non-crystalline Hf<sub>15.8</sub>Ba<sub>13.4</sub>La<sub>10.3</sub>O<sub>60.5</sub> | r²SCAN+rVV10 (remark: a learned potential made the glass) | Cahill-Pohl minimum thermal conductivity at 300 K: 0.63 W/(m K) | Cahill-Pohl minimum thermal conductivity at high temperature: 0.67 W/(m K) | longitudinal speed of sound: 3.93 km/s | transverse speed of sound: 1.99 km/s
non-crystalline Si<sub>36.3</sub>Y<sub>2.3</sub>O<sub>31.9</sub>N<sub>29.5</sub> | r²SCAN+rVV10 (remark: a learned potential made the glass) | Cahill-Pohl minimum thermal conductivity at 300 K: 1.4 W/(m K) | Cahill-Pohl minimum thermal conductivity at high temperature: 1.8 W/(m K) | longitudinal speed of sound: 8.08 km/s | transverse speed of sound: 4.60 km/s
non-crystalline AgGaGeSe (atomic ratio Ag:Ga:Ge:Se = 20:19:27:34) | r²SCAN+rVV10 (remark: a learned potential made the glass; its conductivities tend to be high) | Cahill-Pohl minimum thermal conductivity at 300 K: 0.46 W/(m K) | Cahill-Pohl minimum thermal conductivity at high temperature: 0.47 W/(m K) | longitudinal speed of sound: 3.34 km/s | transverse speed of sound: 1.75 km/s
amorphous As33Ga12Se31Te24 | r²SCAN+rVV10 (remark: a learned potential made the glass; its conductivities tend to be high) | Cahill-Pohl minimum thermal conductivity at 300 K: 0.28 W/(m K) | Cahill-Pohl minimum thermal conductivity at high temperature: 0.29 W/(m K) | longitudinal speed of sound: 2.38 km/s | transverse speed of sound: 1.30 km/s
non-crystalline InGeSeS (atomic ratio In:Ge:Se:S = 20:14:50:16) | r²SCAN+rVV10 (remark: a learned potential made the glass; its conductivities tend to be high) | Cahill-Pohl minimum thermal conductivity at 300 K: 0.32 W/(m K) | Cahill-Pohl minimum thermal conductivity at high temperature: 0.33 W/(m K) | longitudinal speed of sound: 2.63 km/s | transverse speed of sound: 1.45 km/s
non-crystalline Si<sub>15.7</sub>Al<sub>12.2</sub>Hf<sub>11.4</sub>O<sub>37</sub>N<sub>23.7</sub> | r²SCAN+rVV10 (remark: a learned potential made the glass) | Cahill-Pohl minimum thermal conductivity at 300 K: 1.2 W/(m K) | Cahill-Pohl minimum thermal conductivity at high temperature: 1.4 W/(m K) | longitudinal speed of sound: 6.38 km/s | transverse speed of sound: 3.45 km/s
amorphous Si43Se57 | r²SCAN+rVV10 (remark: a learned potential made the glass; its conductivities tend to be high) | Cahill-Pohl minimum thermal conductivity at 300 K: 0.35 W/(m K) | Cahill-Pohl minimum thermal conductivity at high temperature: 0.36 W/(m K) | longitudinal speed of sound: 2.85 km/s | transverse speed of sound: 1.64 km/s
non-crystalline Si<sub>23.1</sub>Zn<sub>8.3</sub>Zr<sub>4.7</sub>O<sub>63.9</sub> | r²SCAN+rVV10 (remark: a learned potential made the glass) | Cahill-Pohl minimum thermal conductivity at 300 K: 0.95 W/(m K) | Cahill-Pohl minimum thermal conductivity at high temperature: 1.1 W/(m K) | longitudinal speed of sound: 5.06 km/s | transverse speed of sound: 2.98 km/s
amorphous Si76N24 at 2.488 g/cm³ | r²SCAN+rVV10 (remark: a learned potential made the glass) | Cahill-Pohl minimum thermal conductivity at 300 K: 1.2 W/(m K) | Cahill-Pohl minimum thermal conductivity at high temperature: 1.5 W/(m K) | longitudinal speed of sound: 8.24 km/s | transverse speed of sound: 4.84 km/s
non-crystalline GeTeSe (atomic ratio Ge:Te:Se = 35:27:38) | r²SCAN+rVV10 (remark: a learned potential made the glass; its conductivities tend to be high) | Cahill-Pohl minimum thermal conductivity at 300 K: 0.26 W/(m K) | Cahill-Pohl minimum thermal conductivity at high temperature: 0.27 W/(m K) | longitudinal speed of sound: 2.28 km/s | transverse speed of sound: 1.26 km/s
amorphous Si52Al48 oxide | r²SCAN+rVV10 (remark: a learned potential made the glass) | Cahill-Pohl minimum thermal conductivity at 300 K: 1.1 W/(m K) | Cahill-Pohl minimum thermal conductivity at high temperature: 1.3 W/(m K) | longitudinal speed of sound: 6.18 km/s | transverse speed of sound: 3.62 km/s
amorphous Zr69Mg31 oxide | r²SCAN+rVV10 (remark: a learned potential made the glass) | Cahill-Pohl minimum thermal conductivity at 300 K: 1.1 W/(m K) | Cahill-Pohl minimum thermal conductivity at high temperature: 1.4 W/(m K) | longitudinal speed of sound: 6.33 km/s | transverse speed of sound: 3.29 km/s
amorphous Si81Al19 oxynitride with 50% N | r²SCAN+rVV10 (remark: a learned potential made the glass) | Cahill-Pohl minimum thermal conductivity at 300 K: 1.4 W/(m K) | Cahill-Pohl minimum thermal conductivity at high temperature: 1.9 W/(m K) | longitudinal speed of sound: 8.38 km/s | transverse speed of sound: 4.88 km/s
non-crystalline Al<sub>44.8</sub>O<sub>31.5</sub>N<sub>23.8</sub> | r²SCAN+rVV10 (remark: a learned potential made the glass) | Cahill-Pohl minimum thermal conductivity at 300 K: 1.5 W/(m K) | Cahill-Pohl minimum thermal conductivity at high temperature: 2.2 W/(m K) | longitudinal speed of sound: 9.05 km/s | transverse speed of sound: 5.09 km/s
non-crystalline Hf<sub>28.2</sub>Lu<sub>6.2</sub>O<sub>65.6</sub> | r²SCAN+rVV10 (remark: a learned potential made the glass) | Cahill-Pohl minimum thermal conductivity at 300 K: 0.90 W/(m K) | Cahill-Pohl minimum thermal conductivity at high temperature: 1.0 W/(m K) | longitudinal speed of sound: 4.74 km/s | transverse speed of sound: 2.46 km/s
non-crystalline SiN:H (30 at.% Si, 20 at.% N and 50 at.% H, 1.970 g/cm3) | r²SCAN+rVV10 (remark: a learned potential made the glass) | Cahill-Pohl minimum thermal conductivity at 300 K: 1.3 W/(m K) | Cahill-Pohl minimum thermal conductivity at high temperature: 1.6 W/(m K) | longitudinal speed of sound: 6.28 km/s | transverse speed of sound: 3.38 km/s